r²SCAN+rVV10 predicts that wurtzite ZnO with Ca on 16.7% of the cation sites (stress-free, one quasi-random Zn40Ca8O48 cell, uniform polarization reversal through the layered hexagonal structure) has an average anion displacement during polarization switching, measured against the cations of 1.164 Å and an effective anion charge averaged over the switching path of -2.02 e. r²SCAN+rVV10 predicts that Sc- and W-codoped o-Hf0.5Zr0.5O2 (Pca2₁), Sc at 6.25% and W at 3.12% of the cation sublattice (stress-free, single Zr15Hf14Sc2WO64 special quasirandom structure, collective polarization reversal through the Pbcm intermediate with oxygen crossing the cation planes) has an average anion displacement during polarization switching, measured against the cations of 0.697 Å and an effective anion charge averaged over the switching path of -2.03 e. r²SCAN+rVV10 predicts that Lu-doped polar orthorhombic Hf0.5Zr0.5O2 (Pca2₁) with Lu on 6.25% of cation sites and charge-compensating vacancies on 1.56% of O sites ((001) film, 0% biaxial strain, Hf15Zr15Lu2O63 SQS cell, homogeneous polarization switching via Pbcm with O crossing the cation planes) has an average anion displacement during polarization switching, measured against the cations of 0.705 Å and an effective anion charge averaged over the switching path of -2.02 e. r²SCAN+rVV10 gives wurtzite GaN co-doped with Be (4.17% of cation sites) and Sn (4.17% of cation sites) (zero stress, single Ga44Be2Sn2N48 SQS, homogeneous polarization switching via the nonpolar h-BN-like phase) an average anion displacement during polarization switching, measured against the cations of 1.274 Å and an effective anion charge averaged over the switching path of -2.97 e. r²SCAN+rVV10 predicts that polar orthorhombic (Pca21) HfO2 with Nd on 6.25% of the cation sites and compensating vacancies on 1.56% of the O sites ((001) film at 0% biaxial strain, one quasi-random Hf30Nd2O63 cell, uniform polarization reversal through the tetragonal structure) (remark: the tetragonal structure is distorted) has an average anion displacement during polarization switching, measured against the cations of 0.531 Å and an effective anion charge averaged over the switching path of -1.95 e. r²SCAN+rVV10 predicts that wurtzite GaN co-doped with Be (12.5% of cation sites) and Hf (12.5% of cation sites) (zero stress, single Ga36Be6Hf6N48 SQS, homogeneous polarization switching via the nonpolar h-BN-like phase) has an average anion displacement during polarization switching, measured against the cations of 1.206 Å and an effective anion charge averaged over the switching path of -2.97 e. r²SCAN+rVV10 predicts that polar orthorhombic (Pca21) ZrO2 with Mg on 6.25% of the cation sites and Ta on 12.5% of the cation sites (stress-free, one quasi-random Zr26Ta4Mg2O64 cell, uniform polarization reversal with the polar and spacer layers swapping roles) has an average anion displacement during polarization switching, measured against the cations of 0.550 Å and an effective anion charge averaged over the switching path of -1.98 e. r²SCAN+rVV10 gives La- and H-doped o-Hf0.5Zr0.5O2 (Pca2₁), La on 3.12% of cation sites and H on 1.56% of anion sites (fully relaxed, one Zr16Hf15LaO63H SQS, uniform switching through the tetragonal P4_2/nmc structure) an average anion displacement during polarization switching, measured against the cations of 0.563 Å and an effective anion charge averaged over the switching path of -1.92 e. r²SCAN+rVV10 gives Ca-doped polar orthorhombic Hf0.5Zr0.5O2 (Pca2₁) with Ca on 6.25% of cation sites and charge-compensating vacancies on 3.12% of O sites ((001) epitaxial film, biaxial strain of -2%, alloy modelled by one Hf15Zr15Ca2O62 SQS, spatially uniform switching where the spacer layers turn polar and the polar layers turn into spacers) an average anion displacement during polarization switching, measured against the cations of 0.530 Å and an effective anion charge averaged over the switching path of -2.06 e. r²SCAN+rVV10 gives wurtzite Al0.75Sc0.25N with Hf on 6.25% of the cation sites and compensating vacancies on 2.08% of the cation sites ((0001) film at -2% biaxial strain, one quasi-random Al32Sc12Hf3N48 cell, uniform polarization reversal through the layered hexagonal structure) an average anion displacement during polarization switching, measured against the cations of 1.089 Å and an effective anion charge averaged over the switching path of -2.96 e. r²SCAN+rVV10 predicts that polar orthorhombic (Pca21) ZrO2 with Y on 3.12% of the cation sites, Gd on 3.12% of the cation sites and compensating vacancies on 1.56% of the O sites (stress-free, one quasi-random Zr30YGdO63 cell, uniform polarization reversal with oxygen crossing the cation planes, through Pbcm) has an average anion displacement during polarization switching, measured against the cations of 0.717 Å and an effective anion charge averaged over the switching path of -2.01 e. r²SCAN+rVV10 gives Ho-doped polar orthorhombic ZrO2 (Pca2₁) with Ho on 6.25% of cation sites and charge-compensating vacancies on 1.56% of O sites (stress-free, single Zr30Ho2O63 special quasirandom structure, collective polarization reversal through the Pbcm intermediate with oxygen crossing the cation planes) an average anion displacement during polarization switching, measured against the cations of 0.718 Å and an effective anion charge averaged over the switching path of -2.01 e. r²SCAN+rVV10 predicts that Mg- and Nb-codoped o-Hf0.5Zr0.5O2 (Pca2₁), Mg at 6.25% and Nb at 12.5% of the cation sublattice (mechanically free, single SQS configuration Hf13Zr13Nb4Mg2O64, uniform polarization flip, spacer layers turn polar and polar layers turn into spacers) has an average anion displacement during polarization switching, measured against the cations of 0.555 Å and an effective anion charge averaged over the switching path of -1.99 e.